DFT results

When BeSe [P-3m1, no. 164] is calculated with PET-OMat-S+D3(BJ) (machine-learned potential), the volume is 17.7 Å³/atom. We ran r²SCAN+D3(BJ) on a neutral Ta-on-Se antisite (next to 1 Sn and 2 Ta) in HfTa2SnSe8 [P2/m, no. 10] (36-atom supercell) and found that its density of states within about 0.4 eV of the Fermi level is 0.273 states/eV per atom. When the (110) surface plane of Zr2Ni2GaSb [I-42d, no. 122] (film 10.5 angstroms in thickness) is calculated with r2SCAN, the work function is 3.90 eV. When the neutral C vacancy (next to 6 V) in V3MnGa2C2 [P3m1, no. 156] (32-atom supercell) is calculated with r2SCAN (remark: doubtful), the net spin moment of the cell is 11.51 μB. When an isolated sheet of SrCdAsI [R-3m, no. 166] (layer number N = 1) is calculated with HSE06+D3, the cleavage energy is 0.13 J/m2. We ran r2SCAN on the (010) surface plane of Ta3NbV [C2/m, no. 12] (film 6.8 angstroms in thickness) and found that its mean distance to the nearest neighbour is 2.685 Å, its distance between the film's outermost nuclei is 4.617 Å and its shortest distance between two atoms is 2.493 Å. When the (0001) surface plane of ScPt2Zn2Ga2 [R-3m, no. 166] (film 13.8 angstroms in thickness) is calculated with LDA, the density of states within about 0.2 eV of the Fermi level is 0.484 states/eV per atom. We ran r2SCAN on the (001) surface plane of MnRhP [Pnma, no. 62] (film 3.5 angstroms in thickness) (remark: doubtful) and found that its work function is 4.03 eV. When K4Ca4AsP3 [I4mm] is calculated with HSE06, the volume is 32.0 Å³/atom. When Bi substituting for Al in AgAlS2 [P3m1] (1 in 9) is calculated with RS-DDH, the computed widest gap near the Fermi level is 2.259 eV and the computed gap between filled and empty levels is 2.259 eV. Experiment gives undoped AgAlS2 (chalcopyrite, I-42d) a band gap of 3.13 eV. We ran r2SCAN on CsRbNa2Se2 [P4mm] and found that its volume is 32.4 Å³/atom. When the (100) surface plane of Mn2Fe5Al [I4/mmm, no. 139] (film 3.9 angstroms in thickness) is calculated with HSE06, the computed band gap is 0.00 eV. When the (11-20) surface plane of LiBaP [P-6m2, no. 187] (film 8.7 angstroms in thickness) is calculated with PBEsol, the electron affinity is 2.10 eV. We ran r2SCAN on the (100) surface plane of Hf2Ni2Sn [P4_2/mnm, no. 136] (film 14.0 angstroms in thickness) and found that its surface energy is 2.05 J/m2. We ran PBEsol+DMFT on a substitutional Ga impurity at the Si site in Fe5Si [Cmmm, no. 65] (on 1 of 6 sublattice sites) and found that its largest lasting moment of a d shell in the paramagnet is 1.988 μB and its largest instantaneous moment of a d shell is 2.412 μB. When AuSn4Sb2 [C2/m, no. 12] is calculated with r2SCAN, the computed band gap is 0.00 eV. When ZrTiPt2Si2 [Pmc21] is calculated with r2SCAN, the density of states within about 0.4 eV of the Fermi level is 0.321 states/eV per atom. When the (10-10) surface plane of InTeS2 [R-3m, no. 166] (film 10.9 angstroms in thickness) is calculated with PBEsol, the surface energy is 0.31 J/m2. We ran r²SCAN+D3(BJ) on Rh8Cu [I4/mmm, no. 139] and found that its density of states within about 0.2 eV of the Fermi level is 1.601 states/eV per atom. We ran WC on MnAu4Zn3 [P4/mmm, no. 123] (remark: not the ground state) and found that its density of states within about 0.4 eV of the Fermi level is 0.322 states/eV per atom, its spin polarisation near the Fermi level is -17.73 % and its largest spin moment on one atom is 3.984 μB. We ran r2SCAN on a neutral Sr-on-Ru antisite in Sr2GdRuO6 [P21/c] (40-atom cell, from the pure elements) (remark: not the ground state) and found that its formation energy is 2.66 eV. We ran HSE06 on KNaZnO2 [C2/c, no. 15] and found that its lattice constant a is 7.010 Å, its lattice constant b is 9.690 Å, its lattice constant c is 5.521 Å and its β of the conventional cell is 126.2 °. When Fr3KCl4 [Cmmm, no. 65] is calculated with PET-MAD-S 1.6+D3(BJ) (machine-learned potential), the bulk modulus is 14 GPa. When an isolated sheet of Ni2Se3S [C2/m, no. 12] (layer number N = 1) is calculated with MS0, the ionization energy is 5.16 eV.